(111)-oriented CoSi2 with a bare surface ending in the atomic planes Si, Co, Si, surface Co atom (bonded to 7 Si, and to Sn of the adsorbate; 0.5 Å below the adsorbate-free surface's top heavy atom) beside reacted SnCl4 (split into Cl2Sn (on Co and Si) and 2 × Cl (on Co and Si)), coverage 0.91 × 10¹⁴ cm⁻² by PBEsol ΔSCF on r²SCAN+rVV10 geometries (remark: its lab check passed, but had no case like this; other products may be lower) → Co 2p3/2 binding energy shift relative to the substrate peak 0.21 eV